Simulation summary

| Crystal | Space group | System | Functional | Remark | Result |
|---|---|---|---|---|---|
| KMnTe2 | I-4m2 | - | r²SCAN | - | magnetic moment per atom 1.00 μB per atom |
| cubic Sc₂HgSe₄ | Fd3̄m | - | r²SCAN | - | magnetic moment per atom 0.00 μB per atom |
| tetragonal InCsTe₂ | I4/mcm | temperature: 300 | r2SCAN+rVV10 | - | κL,c(300 K) from DFT (r2SCAN) + phonon BTE 2.08 W m⁻¹ K⁻¹ |
| hexagonal ordered MoSe₁.₅S₀.₅ | P6̄m2 | (101̄2) slab | r2SCAN+rVV10 | may be polar | surface energy γ 1.30 J m⁻² |
| Ga4SnO8 | C2/m | - | r²SCAN | - | elastic shear modulus 73 GPa; modulus of elasticity in tension 190 GPa |
| monoclinic Pt₅Si₃ | C2/m | - | r²SCAN | - | magnetic moment per atom 0.00 μB per atom |
| LiNiPdSb | P4/nmm | - | r²SCAN | - | ρ 8.44 g/cm³; signed distance to the hull of all other phases (positive above) 36 meV/atom; cohesive energy per atom 3.65 eV per atom; density of states at the Fermi level 0.45 per eV per atom |
| MgTiSb2O8 | Cmm2 | temperature: 300, grain: 20 | Boltzmann equation in the hybrid HSE06 | - | orientationally averaged κph at T = 300 K from the BTE with HSE06 force constants 19.26 W m⁻¹ K⁻¹; LTC in the most thermally resistive direction at 300 K from the phonon Boltzmann equation at the HSE06 level 15.68 W m⁻¹ K⁻¹; κL anisotropy (max/min) at 300 K from the HSE06 phonon BTE 1.50; avg. phonon linewidth/frequency (300 K, BTE, HSE06) 1.14 %; ratio of coherences' conductivity κC to total lattice thermal conductivity at 300 K (Boltzmann equation, HSE06) 1.81 %; average lattice thermal conductivity at 300 K for a grain size of 20 nm (HSE06) 5.9 W m⁻¹ K⁻¹ |